DFT results

| Compound | Case | Method | Remark | Mean ICOHP of the intact back bonds to Cu before the modification (surface Cu bonded to 2 H of the added atoms) [eV] | Mean ICOHP of the intact back bonds to Cu after the modification (surface Cu bonded to 2 H of the added atoms) [eV] |
|---|---|---|---|---|---|
| H/Cu(111) with 9.1 H atoms nm⁻² adsorbed on the originally clean surface | surface area of 0.66 nm² per cell | r2SCAN+rVV10 | from a provisional projection | -0.86 | -0.73 |